First-principles data

We ran DFT (PBEsol) on Pd7Pb in Fm-3m, #225 and found that its bulk modulus is 181 GPa.
When KZn4P3 in R-3m, #166 is calculated with MACE-MPA-0 (machine-learned potential), the bulk modulus is 45 GPa.
When ordered Cs0.75K0.25F in R3m, #160 is calculated with SevenNet-l3i5 (machine-learned potential), the bulk modulus is 17 GPa.
When V2Ga in Cmcm, #63 is calculated with PET-MAD-S 1.6 (machine-learned potential), the bulk modulus is 157 GPa.
When Zn6MnO8 in Fm-3m is calculated with MACE-MPA-0 (machine-learned potential), the bulk modulus is 161 GPa.
We ran PET-OMat-S (machine-learned potential) on TiPt7 in I4/mmm, #139 and found that its bulk modulus is 233 GPa.
We ran r2SCAN meta-GGA on GaIn3AlN5 in R3m (on the lattice of ScIn3AlN5) and found that its bulk modulus is 129 GPa.
When Ta5Mn4Ir in P4/mmm, #123 is calculated with r2SCAN meta-GGA, the bulk modulus is 259 GPa.
When RuSn2 in Fm-3m, #225 is calculated with PET-MAD-S 1.6 (machine-learned potential), the bulk modulus is 106 GPa.
We ran rVV10 on TaNbTe4 in R3m and found that its bulk modulus is 39 GPa.
We ran DFT (PBEsol) on MgPt2Ni in P4/mmm (spins ferromagnetic) and found that its bulk modulus is 183 GPa.
When WRh2 in I4/mmm, #139 is calculated with HSE06 hybrid DFT, the bulk modulus is 296 GPa.